Calculated properties

ωB97M-V/SMD//B3LYP-D4 predicts that Si–N bond scission by aqueous HF/HCl in the SiN_x model cluster Si(NHSiH3)2(OH)-NHSiH3 (3 further explicit waters, etchant at 1 mol/L, its parts already together, associative path) (remark: this method missed its lab check; the change with temperature is unreliable; ωB97M-V's Si-N barriers are far below those from measured etch rates) has an effective activation Gibbs energy at 80 °C (maximum rise above the lowest preceding minimum, reactants included) of 36.1 kJ/mol and a log10(k_Eyring/s⁻¹) per bond at 80 °C with 1 mol/L pre-associated etchant of 7.5.